Relaxed structures from a DFT study of interstitial Cu at the Sb core of the 30° Shockley partial in AlSb (F-43m)

They can include metastable forms and reference structures, such as a clean host or a free molecule. Learned potentials proposed many of the starting structures, and made any amorphous part.

The defect in the dipole's cell (Al288CuSb288, charge +1), relaxed in r2SCAN:
577
Lattice="23.3494 -21.4254 1.0394 22.1577 21.4254 -0.9375 0 0 17.4789" pbc="T T T"
Sb 13.612 10.252 -0.398
Al 16.157 11.133 -0.262
Al 31.294 11.129 -0.333
Sb 18.73 6.683 -0.21
Sb 26.309 6.666 -0.179
Al 28.825 7.548 -0.24
Al 21.261 7.56 -0.176
Sb 21.226 10.234 -0.191
Sb 28.789 10.221 -0.244
Al 23.751 11.112 -0.187
Sb 16.182 13.814 -0.234
Al 18.722 14.698 -0.157
Al 26.261 14.657 -0.185
Sb 23.871 3.105 -0.091
Al 18.806 4.012 -0.137
Al 26.386 3.994 -0.118
Sb 23.743 13.787 -0.149
Sb 26.26 17.338 -0.103
Sb 18.789 17.375 -0.065
Al 24.001 0.434 0.041
Al 16.574 0.457 0.05
Al 21.325 18.282 -0.039
Sb 14.115 -0.49 0.139
Al 14.147 -3.173 0.3
Al 29.27 -3.116 0.254
Sb 31.911 -7.555 0.422
Sb 34.464 -3.907 0.416
Al 11.685 -6.871 0.499
Al 34.445 -6.609 0.524
Sb 11.714 -4.237 0.51
Sb 9.137 -7.639 0.637
Cu 6.684 1.877 0.557
Al 6.636 -3.347 0.734
Al 37.025 -3.063 0.909
Sb 6.685 -0.625 0.99
Al 4.246 0.463 1.041
Sb 44.9 -0.461 1.165
Al 42.397 0.449 1.23
Sb 4.558 3.182 1.307
Sb 37.194 -0.404 1.365
Al 7.234 4.141 1.438
Sb 7.233 6.78 1.483
Al 37.577 4.079 1.615
Sb 37.618 6.741 1.654
Al 9.812 7.572 1.709
Sb 35.072 3.257 1.808
Al 32.586 7.613 1.802
Sb 32.567 10.275 1.828
Al 12.351 11.183 1.763
Sb 12.467 3.069 1.865
Sb 14.916 6.687 1.873
Sb 30.093 6.676 1.937
Sb 17.431 10.249 1.937
Al 27.53 11.105 1.95
Sb 10.434 -0.663 2.011
Al 14.995 4.013 1.963
Al 30.159 3.999 2.003
Sb 22.526 6.67 2.017
Al 17.455 7.573 1.962
Al 25.048 7.552 2.006
Sb 25.011 10.226 1.994
Al 19.966 11.131 1.992
Sb 19.978 13.808 2.031
Sb 27.519 13.779 1.985
Al 22.505 14.697 2.048
Sb 32.74 -0.453 2.119
Sb 20.078 3.114 2.071
Sb 27.653 3.106 2.07
Al 22.601 3.998 2.082
Sb 22.559 17.376 2.139
Al 25.08 18.285 2.123
Sb 25.302 -0.459 2.22
Al 20.239 0.446 2.245
Al 27.813 0.434 2.181
Sb 17.73 -0.45 2.294
Al 12.832 0.438 2.266
Sb 20.402 -18.297 2.395
Al 22.917 -17.382 2.356
Sb 22.985 -14.71 2.439
Al 25.509 -13.82 2.45
Al 22.989 -6.687 2.449
Sb 22.928 -4.014 2.376
Al 17.879 -3.123 2.405
Al 25.45 -3.128 2.381
Al 17.969 -13.804 2.504
Sb 17.974 -11.134 2.532
Sb 25.544 -11.145 2.482
Al 28.073 -10.253 2.529
Al 20.49 -10.246 2.483
Sb 20.469 -7.574 2.466
Sb 28.07 -7.578 2.5
Al 15.42 -6.709 2.55
Sb 15.378 -4.032 2.501
Sb 30.564 -4.009 2.481
Al 33.091 -3.075 2.532
Al 30.604 -6.684 2.582
Al 10.406 -3.284 2.621
Al 35.054 0.718 2.617
Sb 33.17 -11.163 2.692
Al 12.934 -10.292 2.673
Sb 12.92 -7.627 2.709
Sb 35.717 -7.549 2.741
Al 7.875 -6.78 2.841
Sb 7.896 -4.108 2.915
Al 38.268 -6.697 2.98
Al 8.168 0.474 3.014
Sb 38.324 -4.019 3.069
Al 40.886 -3.142 3.168
Sb 3.082 -0.452 3.246
Al 0.581 0.458 3.301
Sb 41.151 -0.472 3.396
Al 38.652 0.401 3.501
Sb 8.515 3.111 3.576
Sb 38.802 3.102 3.749
Sb 11.08 6.627 3.926
Al 36.364 7.609 3.859
Al 11.104 3.927 3.972
Al 33.868 4.176 4.004
Sb 33.827 6.816 3.994
Al 13.619 7.563 4.035
Sb 13.614 10.255 3.974
Al 31.308 11.128 4.034
Al 28.833 7.562 4.126
Sb 28.796 10.234 4.124
Al 16.155 11.141 4.111
Sb 16.173 13.824 4.14
Sb 16.265 3.114 4.189
Sb 31.426 3.105 4.175
Al 18.801 4.004 4.24
Al 26.387 3.995 4.248
Sb 18.726 6.677 4.162
Sb 26.318 6.669 4.188
Al 21.258 7.561 4.196
Sb 21.231 10.237 4.178
Al 23.757 11.123 4.183
Sb 23.765 13.802 4.22
Al 18.714 14.701 4.218
Al 26.286 14.691 4.187
Al 31.52 0.409 4.329
Sb 23.875 3.108 4.276
Sb 18.77 17.377 4.317
Sb 26.34 17.375 4.269
Al 21.305 18.281 4.337
Sb 21.536 -0.454 4.418
Sb 29.019 -0.461 4.412
Al 16.415 0.449 4.449
Al 24.041 0.438 4.397
Sb 24.166 -18.289 4.534
Al 19.143 -17.397 4.596
Al 26.696 -17.384 4.623
Sb 26.78 -14.71 4.637
Al 21.724 -13.818 4.634
Sb 24.256 -7.578 4.642
Sb 19.15 -4.018 4.586
Sb 26.729 -4.021 4.589
Al 21.66 -3.124 4.552
Al 29.255 -3.122 4.631
Sb 13.884 -0.473 4.573
Sb 19.21 -14.718 4.672
Al 29.31 -13.803 4.728
Sb 21.747 -11.142 4.665
Sb 29.357 -11.126 4.731
Al 16.717 -10.255 4.729
Al 24.27 -10.253 4.663
Sb 16.696 -7.585 4.719
Al 19.207 -6.69 4.653
Al 26.784 -6.693 4.671
Al 14.101 -3.144 4.676
Sb 14.212 -11.16 4.825
Sb 31.916 -7.551 4.792
Sb 34.483 -3.904 4.78
Al 31.901 -10.243 4.854
Al 11.626 -6.7 4.876
Al 34.452 -6.608 4.891
Sb 11.59 -4 4.894
Sb 9.132 -7.627 5.012
Al 6.702 -3.154 5.135
Sb 6.98 -0.467 5.247
Al 35.115 0.717 5.232
Al 37.066 -3.097 5.258
Al 4.448 0.449 5.388
Sb 44.819 -0.462 5.561
Al 42.319 0.451 5.637
Sb 37.431 -0.472 5.713
Sb 4.656 3.118 5.71
Al 7.201 4.02 5.765
Sb 7.252 6.698 5.856
Al 37.604 4.082 5.953
Sb 37.627 6.743 6.023
Sb 35.116 3.233 6.131
Al 9.8 7.561 6.073
Al 12.347 11.182 6.133
Sb 12.41 3.05 6.238
Sb 14.903 6.668 6.247
Al 32.579 7.624 6.205
Sb 32.565 10.282 6.212
Al 14.957 3.987 6.34
Al 30.148 4.004 6.34
Sb 30.087 6.68 6.306
Al 17.444 7.562 6.332
Sb 17.428 10.24 6.303
Al 27.529 11.104 6.32
Sb 20.086 3.115 6.44
Sb 27.644 3.106 6.44
Sb 22.529 6.671 6.385
Al 25.051 7.552 6.372
Sb 25.011 10.226 6.363
Al 19.963 11.124 6.36
Sb 19.98 13.801 6.395
Sb 27.514 13.777 6.359
Al 22.507 14.694 6.412
Sb 32.961 -0.392 6.472
Al 22.607 3.999 6.452
Sb 22.565 17.372 6.497
Al 25.086 18.282 6.471
Sb 17.763 -0.456 6.598
Sb 25.269 -0.462 6.612
Al 20.263 0.447 6.579
Al 27.77 0.434 6.583
Al 22.905 -17.384 6.733
Sb 20.385 -18.295 6.767
Sb 22.983 -14.71 6.811
Al 25.507 -13.812 6.825
Sb 25.546 -11.136 6.85
Sb 20.466 -7.573 6.842
Al 22.986 -6.688 6.822
Sb 15.38 -4.039 6.843
Sb 22.924 -4.016 6.753
Sb 30.589 -3.986 6.845
Al 17.88 -3.127 6.759
Al 25.444 -3.13 6.755
Al 12.67 0.428 6.813
Al 17.975 -13.801 6.872
Sb 17.976 -11.131 6.906
Al 20.491 -10.245 6.856
Al 28.077 -10.242 6.906
Sb 28.08 -7.565 6.87
Al 15.426 -6.713 6.905
Al 33.122 -3.04 6.889
Al 12.934 -10.295 7.009
Sb 12.924 -7.632 7.004
Al 30.617 -6.667 6.95
Sb 33.169 -11.171 7.061
Sb 35.712 -7.549 7.114
Al 7.865 -6.772 7.216
Al 10.374 -3.28 7.196
Sb 7.864 -4.108 7.304
Al 38.259 -6.693 7.362
Sb 38.305 -4.013 7.467
Sb 3.121 -0.457 7.533
Al 40.864 -3.132 7.551
Al 0.622 0.46 7.615
Al 8.01 0.489 7.567
Sb 10.373 -0.663 7.813
Sb 41.056 -0.455 7.818
Al 38.55 0.476 7.961
Sb 8.471 3.117 7.962
Sb 38.785 3.15 8.133
Al 36.361 7.615 8.225
Al 11.063 3.936 8.339
Al 33.867 4.053 8.346
Sb 11.069 6.632 8.295
Sb 13.613 10.255 8.342
Sb 33.853 6.724 8.35
Al 13.61 7.563 8.403
Al 31.292 11.134 8.405
Sb 31.391 3.132 8.533
Sb 18.732 6.685 8.53
Al 28.825 7.549 8.5
Sb 21.23 10.237 8.549
Sb 28.789 10.223 8.494
Al 16.157 11.135 8.478
Sb 16.183 13.815 8.505
Al 31.606 0.47 8.615
Sb 16.28 3.115 8.552
Sb 23.872 3.105 8.65
Al 18.806 4.014 8.604
Al 26.386 3.994 8.622
Sb 26.309 6.667 8.56
Al 21.262 7.564 8.564
Al 23.755 11.12 8.552
Sb 23.753 13.796 8.591
Al 18.722 14.699 8.582
Al 26.27 14.683 8.556
Sb 26.298 17.36 8.639
Sb 29.098 -0.451 8.746
Sb 18.788 17.375 8.674
Al 21.324 18.282 8.699
Sb 21.489 -0.453 8.801
Al 24.001 0.434 8.78
Al 16.577 0.459 8.79
Sb 24.172 -18.289 8.896
Al 26.702 -17.38 8.92
Al 21.646 -3.123 8.923
Sb 14.121 -0.488 8.882
Al 19.143 -17.391 8.973
Sb 19.21 -14.714 9.044
Sb 26.783 -14.707 9
Al 21.726 -13.817 9.006
Sb 21.751 -11.141 9.035
Al 24.274 -10.251 9.033
Sb 24.264 -7.576 9.011
Al 19.194 -6.687 9.024
Al 26.791 -6.686 9.04
Sb 19.132 -4.013 8.958
Sb 26.74 -4.012 8.956
Al 14.143 -3.17 9.041
Al 29.27 -3.116 8.994
Al 29.322 -13.824 9.074
Sb 29.359 -11.142 9.096
Al 16.705 -10.254 9.099
Sb 16.679 -7.581 9.093
Sb 14.19 -11.139 9.195
Al 31.898 -10.248 9.22
Sb 31.911 -7.555 9.162
Al 11.684 -6.871 9.238
Sb 11.712 -4.24 9.248
Sb 34.464 -3.907 9.155
Al 34.444 -6.609 9.264
Sb 9.135 -7.634 9.376
Al 6.64 -3.154 9.503
Al 37.025 -3.063 9.648
Sb 6.696 -0.459 9.674
Al 4.248 0.486 9.784
Sb 44.896 -0.463 9.902
Al 42.396 0.449 9.969
Sb 37.194 -0.404 10.104
Sb 4.609 3.143 10.06
Al 7.173 4.021 10.132
Sb 7.238 6.698 10.232
Al 37.577 4.079 10.353
Sb 37.618 6.741 10.393
Al 9.79 7.558 10.443
Sb 35.072 3.257 10.547
Al 32.586 7.612 10.54
Al 12.346 11.178 10.502
Sb 12.443 3.076 10.577
Sb 14.914 6.686 10.61
Sb 32.569 10.273 10.563
Sb 10.441 -0.67 10.739
Al 14.973 4.01 10.698
Al 30.16 3.999 10.742
Sb 30.094 6.675 10.675
Al 17.452 7.571 10.701
Al 25.048 7.553 10.745
Sb 17.43 10.248 10.676
Sb 25.012 10.227 10.733
Al 19.964 11.129 10.731
Al 27.53 11.107 10.688
Sb 27.519 13.78 10.721
Sb 20.077 3.114 10.811
Sb 27.653 3.106 10.809
Al 22.601 3.998 10.823
Sb 22.526 6.671 10.757
Sb 19.976 13.806 10.769
Al 22.503 14.695 10.785
Al 25.075 18.276 10.847
Sb 32.741 -0.453 10.858
Al 27.813 0.434 10.921
Sb 22.554 17.372 10.877
Sb 25.302 -0.458 10.96
Sb 17.731 -0.449 11.036
Al 12.824 0.449 10.997
Al 20.239 0.447 10.986
Sb 20.397 -18.297 11.132
Al 22.912 -17.386 11.093
Sb 22.928 -4.014 11.115
Al 17.878 -3.122 11.145
Al 25.449 -3.127 11.12
Sb 22.988 -14.712 11.178
Al 17.968 -13.804 11.243
Al 25.512 -13.817 11.188
Sb 25.544 -11.142 11.22
Al 20.489 -10.246 11.222
Sb 20.468 -7.574 11.205
Sb 28.071 -7.577 11.239
Al 22.988 -6.686 11.187
Sb 15.377 -4.031 11.24
Sb 30.564 -4.009 11.22
Sb 17.974 -11.134 11.271
Al 28.075 -10.253 11.268
Al 15.42 -6.707 11.289
Al 30.604 -6.684 11.322
Al 33.091 -3.075 11.272
Sb 33.166 -11.173 11.431
Al 12.934 -10.291 11.413
Sb 12.921 -7.626 11.449
Al 10.4 -3.285 11.358
Al 35.055 0.718 11.357
Sb 35.716 -7.552 11.481
Al 7.871 -6.765 11.573
Sb 7.886 -4.098 11.632
Al 38.265 -6.698 11.719
Al 8.168 0.457 11.738
Sb 38.323 -4.02 11.808
Al 40.884 -3.142 11.906
Sb 3.072 -0.465 11.97
Al 0.58 0.458 12.036
Sb 41.152 -0.473 12.136
Al 38.653 0.4 12.241
Sb 8.503 3.085 12.297
Sb 38.8 3.102 12.488
Al 36.365 7.609 12.598
Al 11.078 3.923 12.688
Al 33.869 4.176 12.743
Sb 11.077 6.622 12.656
Sb 33.828 6.816 12.733
Sb 13.612 10.253 12.712
Al 13.614 7.56 12.77
Al 16.153 11.139 12.849
Al 31.31 11.123 12.768
Sb 16.256 3.114 12.923
Sb 31.426 3.105 12.915
Sb 18.724 6.676 12.901
Sb 26.318 6.668 12.927
Al 21.256 7.559 12.935
Al 28.833 7.56 12.865
Sb 21.229 10.235 12.917
Sb 28.796 10.233 12.861
Al 23.755 11.12 12.922
Sb 16.172 13.822 12.879
Al 26.283 14.684 12.921
Sb 23.875 3.107 13.015
Al 18.794 4.002 12.978
Al 26.388 3.994 12.988
Sb 23.762 13.799 12.957
Al 18.712 14.7 12.957
Sb 26.333 17.367 13
Al 24.04 0.438 13.137
Al 31.52 0.41 13.068
Sb 18.768 17.376 13.056
Al 21.302 18.28 13.073
Sb 21.536 -0.454 13.158
Sb 29.02 -0.46 13.151
Al 16.41 0.45 13.188
Sb 24.157 -18.289 13.272
Al 19.141 -17.397 13.333
Al 26.686 -17.377 13.276
Sb 19.15 -4.019 13.325
Sb 26.729 -4.019 13.328
Al 21.661 -3.125 13.292
Sb 13.877 -0.469 13.307
Sb 19.209 -14.718 13.41
Sb 26.776 -14.704 13.376
Al 21.724 -13.819 13.369
Al 29.313 -13.813 13.438
Sb 21.746 -11.142 13.404
Al 24.268 -10.25 13.399
Sb 24.256 -7.576 13.381
Al 19.208 -6.691 13.392
Al 26.784 -6.691 13.408
Al 14.101 -3.14 13.414
Al 29.255 -3.121 13.37
Sb 29.357 -11.133 13.466
Al 16.718 -10.255 13.468
Sb 16.696 -7.586 13.458
Sb 31.916 -7.554 13.531
Sb 34.483 -3.905 13.52
Sb 14.213 -11.16 13.565
Al 31.899 -10.247 13.589
Al 11.627 -6.699 13.616
Al 34.451 -6.609 13.63
Sb 11.591 -3.997 13.631
Sb 9.135 -7.634 13.735
Al 6.695 -3.168 13.853
Al 37.066 -3.098 13.998
Sb 6.961 -0.482 13.972
Al 35.116 0.717 13.972
Al 4.435 0.446 14.104
Sb 44.82 -0.462 14.299
Al 42.32 0.45 14.377
Sb 4.626 3.119 14.4
Al 7.16 4.02 14.443
Sb 37.431 -0.472 14.453
Sb 7.248 6.695 14.581
Al 37.605 4.082 14.694
Sb 37.627 6.743 14.762
Al 9.798 7.553 14.802
Sb 35.116 3.234 14.872
Al 32.579 7.623 14.945
Al 12.346 11.178 14.871
Sb 12.398 3.052 14.966
Sb 14.9 6.667 14.984
Sb 30.087 6.68 15.045
Sb 17.426 10.239 15.042
Sb 32.565 10.282 14.95
Al 14.952 3.985 15.076
Al 30.148 4.005 15.08
Sb 22.528 6.67 15.124
Al 25.05 7.549 15.111
Al 17.443 7.56 15.071
Sb 25.01 10.222 15.102
Al 19.962 11.123 15.099
Al 27.529 11.098 15.058
Sb 19.979 13.8 15.134
Sb 27.512 13.77 15.095
Al 22.506 14.692 15.149
Sb 32.961 -0.392 15.211
Sb 20.084 3.114 15.177
Sb 27.644 3.106 15.179
Al 22.606 3.997 15.19
Sb 22.56 17.372 15.235
Al 25.081 18.279 15.194
Sb 17.76 -0.456 15.336
Al 20.261 0.446 15.318
Al 27.77 0.434 15.322
Sb 25.27 -0.462 15.351
Sb 20.379 -18.296 15.507
Al 22.897 -17.384 15.463
Sb 22.979 -14.71 15.548
Sb 22.924 -4.016 15.492
Al 17.881 -3.128 15.499
Al 25.444 -3.13 15.494
Al 12.667 0.435 15.548
Al 17.975 -13.802 15.61
Al 25.5 -13.804 15.551
Sb 17.976 -11.132 15.646
Sb 25.543 -11.131 15.588
Al 20.491 -10.245 15.595
Al 28.075 -10.239 15.635
Sb 20.466 -7.573 15.581
Sb 28.079 -7.563 15.607
Al 15.426 -6.713 15.644
Al 22.986 -6.689 15.562
Sb 15.38 -4.039 15.579
Sb 30.589 -3.986 15.584
Al 33.122 -3.04 15.628
Al 12.934 -10.295 15.748
Sb 12.924 -7.631 15.744
Al 30.616 -6.667 15.688
Sb 33.168 -11.178 15.799
Sb 35.711 -7.551 15.854
Al 7.872 -6.806 15.943
Al 10.383 -3.274 15.935
Sb 7.884 -4.141 16.001
Al 38.259 -6.694 16.101
Sb 38.305 -4.014 16.207
Al 40.864 -3.132 16.291
Sb 3.127 -0.458 16.264
Al 7.985 0.44 16.289
Al 0.622 0.458 16.355
Sb 10.367 -0.653 16.573
Sb 41.057 -0.456 16.559
Sb 8.496 3.147 16.644
Al 38.55 0.476 16.702
Sb 38.786 3.149 16.874
Sb 11.065 6.627 17.034
Al 36.361 7.615 16.965
Al 11.127 3.932 17.116
Al 33.867 4.054 17.086
Sb 33.853 6.726 17.091
Al 13.613 7.56 17.142
Sb 16.28 3.113 17.288
Sb 31.391 3.133 17.272
Al 31.606 0.471 17.354
Sb 21.489 -0.453 17.539
Sb 29.098 -0.451 17.485
Sb 24.163 -18.29 17.631
Al 26.684 -17.368 17.594
Al 19.144 -17.392 17.715
Sb 26.773 -14.7 17.731
Al 21.724 -13.816 17.743
Sb 19.132 -4.014 17.698
Sb 26.74 -4.013 17.696
Al 21.646 -3.123 17.663
Sb 19.209 -14.714 17.784
Al 29.307 -13.809 17.779
Sb 21.751 -11.141 17.775
Sb 29.356 -11.131 17.829
Al 16.706 -10.255 17.838
Al 24.273 -10.25 17.774
Sb 16.68 -7.582 17.832
Sb 24.264 -7.576 17.752
Al 19.194 -6.688 17.764
Al 26.791 -6.686 17.778
Sb 14.19 -11.139 17.935
Al 31.899 -10.247 17.955
